Simulation summary

Sn2PtS4Se2 (space group Cm), sheet, 1 layer / HSE06+D3 / theoretical energy band gap: 2.0 eV
CeTiGe (space group P4/nmm), (100) surface, 10.0 Å film / PBEsol / E_surf: 1.6 J/m^2
Br2Cl4Cs2Os (space group I4/mmm, no. 139), neutral chlorine on the bromine site, simulation box of 36 atoms / HSE06 / total spin magnetic moment of the cell: 8 Bohr magnetons / largest local magnetic moment (spin contribution): 1.613 Bohr magnetons
CoYb3 (space group Pnma, no. 62), (100) surface plane, 10.7 Å thin film / HSE06 / theoretical energy band gap: 0.0 eV
Y5InSe4 (space group I4/m), (100) surface, 9.2 Å film / r2SCAN / mean density of states in a window of roughly ±0.2 eV centred on EF: 0.402 states/eV per atom
N2ScY (space group R-3m, no. 166) / r2SCAN / formation enthalpy: -2.0 eV atom⁻¹
AgAsO3 (space group C2/m, no. 12), (110) surface plane, 12.2 Å thin film / HISS / conduction band minimum below the vacuum level: 4.7 eV
BaP2RhRu (space group I-4m2, no. 119), neutral vacant phosphorus site, simulation box of 25 atoms / PBEsol / mean density of states in a window of roughly ±0.4 eV centred on EF: 0.390 states/eV per atom
CoLa2O12Sr2Te2 (space group R-3, no. 148) / r2SCAN / Voigt–Reuss–Hill shear modulus: 55.21 GPa / aggregate Young's modulus Y (VRH): 142.4 GPa / C11: 208.4 GPa / C12: 100.2 GPa / C13: 60.35 GPa / C33: 170.0 GPa
TiSi2 (space group P3212), Mg substituting for Ti, 1 in 9 / PBEsol / mean density of states in a window of roughly ±0.4 eV centred on EF: 0.414 states/eV per atom
AuPtSn4 (space group P4/mmm, no. 123) / N12 / theoretical energy band gap: 0.0 eV
Mo10Ta (space group C2/m, no. 12) / PET-MAD-S 1.6 (machine-learned potential) / bulk modulus B0: 174 GPa